Simulation summary

compound; symmetry; case; method; remark; result
Ba2P2O5; P4/mmm; on the lattice of Ba2V2O5; GGA-PBEsol; -; electronic density of states near the Fermi level (within about 0.2 eV) 0.118 states/eV per atom
BaLaMn2S5; P4/mmm; -; PBEsol+SOC; -; "electronic density of states near the Fermi level (within about 0.2 eV) 0.347 states/eV per atom; largest on-site spin moment 3.692 μB; magnitude of the largest atomic orbital magnetic moment 0.003 μB"
LaHg2Cd; Fm-3m; on the lattice of LaHg2Tl; DFT-LDA; doubtful; "electronic density of states near the Fermi level (within about 0.2 eV) 0.380 states/eV per atom; mean magnitude of the group velocity on the Fermi surface 9.747 10⁵ m/s"
lanthanum bismuth sulfide (LaBiS); P4/nmm; (001) plane strained biaxially by -2.4%, remaining dimensions unchanged; v2-sregTM; doubtful: the k-mesh, or the interpolation on it, may be too coarse; electronic density of states near the Fermi level (within about 0.2 eV) 0.101 states/eV per atom